DFT results

* CuCl2, ultrathin sheet, uniaxially strained in-plane by +3%, normal to a shortest lattice vector: PBEsol+U (remark: doubtful: it relaxed to a cell whose proportions differ from the given one's by over 8%) ionization potential 7.01 eV
* W3Se5S, ultrathin sheet, both in-plane lattice constants changed by +2%: rSCAN (remark: doubtful) ionization potential 5.41 eV
* CaI2, sheet: PBE+D3(BJ) ionization potential 6.66 eV
* HfSSe, ultrathin sheet: rSCAN (remark: doubtful) ionization potential 6.01 eV